Calculations on a Ga atom (with a share of the trapped electrons; neighbours O at 1.85, 1.93 and 1.99 Å; nearest metal Ga at 2.47 Å; 1.46 Å from the defect) at an O vacancy holding one H (charge -1; as H on metal; the missing O was bonded to 4 Ga; nearest metals Ga at 1.2 Å, Ga at 1.5 Å, Ga at 3.2 Å, Ga at 3.4 Å and Ga at 3.4 Å) in amorphous Ga2O3 (a-Ga2O3) with LAK ΔSCF on r²SCAN geometries (remark: not checked against measurements; a learned potential made the glass; metals trap two of the electrons, and in HSE06 such forms are almost never as stable as charge +1; without the cell's charged background, about 0.2 eV higher per unit of positive charge) yield a ΔEB(Ga 2p) with respect to the pristine-film Ga average of -0.14 eV.
With r²SCAN ΔSCF on HSE06 geometries, we obtain for a Ga atom (bonded to 1 O at 2.12 Å and 3 As at 2.42 to 2.57 Å; 1.0 Å into the In0.5Ga0.5As from the interface) in a stack of Al2O3/In0.5Ga0.5As(110) (remark: atoms' shifts narrowly missed their lab check; one small model of the interface; the alloy is an ordered stand-in) a ΔBE(Ga 2p) vs. the In0.5Ga0.5As interior mean of 0.53 eV.
Calculations on P_Ga in zinc-blende GaAs (charge 0, atom: Ga with 4 As at 2.42 to 2.48 Å, 3.9 Å from the defect) with PBEsol ΔSCF on r²SCAN geometries (remark: such values missed their lab check, which had only other elements; metastable, as the same atoms form a lower defect; one k-point can split like atoms by about 0.3 eV) yield a Ga 2p binding energy shift with respect to the pristine bulk of -0.22 eV.
With HSE06 ΔSCF on r²SCAN geometries, we obtain for a Ga atom (neighbours O at 1.85, 1.86, 1.86 and 1.89 Å; nearest metal In at 2.98 Å; 3.29 Å from the defect) at an O vacancy (charge +2; the missing O was bonded to 3 In and 1 Zn; nearest metals In at 1.8 Å, Zn at 2.2 Å, In at 2.4 Å, In at 2.6 Å and Zn at 3.3 Å) in amorphous InGaZnO4 (cooled at 270 K/ps) (remark: not checked against measurements; a learned potential made the glass; includes a lasting rearrangement of the glass; without the cell's charged background, about 0.2 eV higher per unit of positive charge) a ΔEB(Ga 2p) with respect to the pristine-film Ga average of 0.54 eV.
With HSE06 ΔSCF, we obtain for a Ga atom (bonded to 4 O at 1.81 to 1.90 Å; 2.5 Å from the defect's centre; 3.3 Å into the amorphous In3GaZn2O8 from the interface) at an O vacancy (charge +2; 2.8 Å into the amorphous In3GaZn2O8 from the interface) in a stack of a-Al2O3/a-In3GaZn2O8 stack (remark: atoms' shifts narrowly missed their lab check; one small model of the interface; includes a wider rearrangement of the stack; atoms move off their sites) a Ga 2p binding energy shift relative to the average inside the defect-free amorphous In3GaZn2O8 of 0.30 eV.
With r²SCAN ΔSCF, we obtain for a Ga atom (neighbours O at 1.86, 1.89 and 1.90 Å; H at 1.53 Å; nearest metal In at 2.96 Å; 1.53 Å from the defect) at an O vacancy holding two H (charge 0; as two H on metals; the missing O was bonded to 3 In and 1 Ga; nearest metals Ga at 1.9 Å, In at 2.3 Å, In at 2.6 Å, In at 2.6 Å and Ga at 3.3 Å) in amorphous oxide with a metal composition of In:Ga:Zn = 2:1:2 (remark: not checked against measurements; a learned potential made the glass) a ΔEB(Ga 2p) with respect to the pristine-film Ga average of 0.20 eV.
Calculations on a Ga atom (with a share of the trapped electrons; neighbours O at 1.84, 1.96 and 2.04 Å; nearest metal In at 2.66 Å; 1.62 Å from the defect) at an O vacancy holding one H (charge -1; as H on metal; the missing O was bonded to 3 In and 1 Zn; nearest metals Ga at 1.6 Å, In at 1.7 Å, In at 2.4 Å, Zn at 3.0 Å and In at 3.6 Å) in amorphous oxide with a metal composition of In:Ga:Zn = 2:1:1 with HSE06 ΔSCF on r²SCAN geometries (remark: not checked against measurements; a learned potential made the glass; metals trap two of the electrons, and in HSE06 such forms are almost never as stable as charge +1; without the cell's charged background, about 0.2 eV higher per unit of positive charge) yield a ΔEB(Ga 2p) with respect to the pristine-film Ga average of -0.33 eV.
With PBEsol ΔSCF on HSE06 geometries, we obtain for a Ga atom (bonded to 4 N at 1.95 to 1.97 Å; 4.9 Å from the defect's centre; 1.0 Å into the Al0.25Ga0.75N from the interface at the N face (000-1) of GaN) at interstitial H (charge -1; 0.3 Å into the Al0.25Ga0.75N from the interface at the N face (000-1) of GaN) in a stack of Al0.25Ga0.75N coherently grown on (0001)-oriented GaN (remark: atoms' shifts narrowly missed their lab check; one small model of the interface; the alloy is an ordered stand-in) a defect-induced shift in the Ga 2p binding energy of the same atom of -0.29 eV, a Ga 2p binding-energy shift excluding final-state screening, vs. the same atom with no defect of -0.28 eV and a final-state contribution to the Ga 2p core-level shift relative to the same atom without the defect of -0.01 eV.
With LAK ΔSCF on r²SCAN geometries, we obtain for a Ga atom (neighbours O at 1.93, 1.95, 1.98, 1.98 and 1.99 Å; nearest metal Zn at 2.81 Å) in amorphous oxide with a metal composition of In:Ga:Zn = 1:1:2 (defect-free, quenched sample 6) (remark: not checked against measurements; a learned potential made the glass) a ΔEB(Ga 2p) with respect to the pristine-film Ga average of 0.10 eV.
With HSE06 ΔSCF, we obtain for a Ga atom (bonded to 3 O at 1.80 to 1.82 Å and 1 F at 1.88 Å; bonded to the added F; 3.3 Å into the amorphous InGaZnO4 from the interface) at an O vacancy with added F (charge +1; 2.6 Å into the amorphous InGaZnO4 from the interface) in a stack of a-HfO2/a-InGaZnO4 stack (remark: atoms' shifts narrowly missed their lab check; one small model of the interface; includes a wider rearrangement of the stack) a Ga 2p binding energy shift relative to the average inside the defect-free amorphous InGaZnO4 of 0.78 eV.
With PBEsol ΔSCF on HSE06 geometries, we obtain for a Ga atom (bonded to 4 O at 1.88 to 2.15 Å and 1 N at 2.04 Å; bonded to the added N; 1.1 Å into the amorphous InGaZnO4 from the interface) at an O vacancy with added N (charge +1; 0.1 Å into the amorphous InGaZnO4 from the interface) in a stack of a-Al2O3/a-InGaZnO4 stack (remark: atoms' shifts narrowly missed their lab check; one small model of the interface; includes a wider rearrangement of the stack) a Ga 2p binding energy shift relative to the average inside the defect-free amorphous InGaZnO4 of 0.41 eV, an initial-state contribution to the Ga 2p core-level shift relative to the mean line position inside defect-free amorphous InGaZnO4 of 0.43 eV and a final-state shift ΔEFS(Ga 2p) vs. the mean line inside a-InGaZnO4 without the defect of -0.02 eV.
Calculations on a Ga atom (neighbours O at 1.87, 1.90, 1.93 and 1.97 Å; H at 1.69 Å; nearest metal Ga at 2.91 Å; 1.69 Å from the defect) at an O vacancy holding one H (charge +1; as H on metal; the missing O was bonded to 1 In and 2 Ga; nearest metals Ga at 2.0 Å, In at 2.0 Å, Ga at 2.4 Å, Ga at 3.5 Å and Zn at 3.5 Å) in amorphous In-Ga-Zn oxide (In:Ga:Zn = 2:3:1) with r²SCAN ΔSCF (remark: not checked against measurements; a learned potential made the glass; without the cell's charged background, about 0.2 eV higher per unit of positive charge) yield a ΔEB(Ga 2p) with respect to the pristine-film Ga average of -0.20 eV.